Compound  Case  Theory  Remark  Result
freestanding polar orthorhombic (Pmn2_1) HfO2 (110) slab with 5 cation layers  indexed with a = 3.4 Å, b = 5.1 Å, c = 3.8 Å, 2 × (O → 2 F) per 47 Å² surface cell on each side  r2SCAN+rVV10  not checked against measurements  average net cation charge from Bader analysis in cation layer 1 from the surface, mean of both surfaces 2.69 e; average net cation charge from Bader analysis in cation layer 2 from the surface, mean of both surfaces 2.66 e; average net cation charge from Bader analysis in cation layer 3 from the surface, mean of both surfaces 2.66 e
unsupported (001) nanosheet comprising 6 cationic layers of orthorhombic Pca21-ZrO2  ε_biaxial = +1.5%, 1 OH⁻(ads) on P+ and 1 H⁺(ads) on P− per cell of area 27 Å², polar axis ∥ [001]  r2SCAN+rVV10  not checked against measurements  mean cation Bader charge Q_B in cation layer 1 from the positively polarised surface 2.64 e; mean cation Bader charge Q_B in cation layer 2 from the positively polarised surface 2.68 e; mean cation Bader charge Q_B in cation layer 3 from the positively polarised surface 2.68 e; mean cation Bader charge Q_B in cation layer 4 from the positively polarised surface 2.68 e; mean cation Bader charge Q_B in cation layer 5 from the positively polarised surface 2.68 e; mean cation Bader charge Q_B in cation layer 6 from the positively polarised surface 2.63 e
a free-standing (101) film of 8 cation layers cut from polar orthorhombic (Pca21) Hf0.5Zr0.5O2  polar axis c, Hf and Zr in alternate planes, in-plane lattice relaxed, with areas as cut, bare, faces named by its polarization as cut  r2SCAN+rVV10  not checked against measurements; the film left that phase as it relaxed, and what it became depends on the search  mean cation Bader charge Q_B in cation layer 1 from the positively polarised surface 2.59 e; mean cation Bader charge Q_B in cation layer 2 from the positively polarised surface 2.66 e; mean cation Bader charge Q_B in cation layer 3 from the positively polarised surface 2.66 e; mean cation Bader charge Q_B in cation layer 4 from the positively polarised surface 2.66 e; mean cation Bader charge Q_B in cation layer 5 from the positively polarised surface 2.66 e; mean cation Bader charge Q_B in cation layer 6 from the positively polarised surface 2.66 e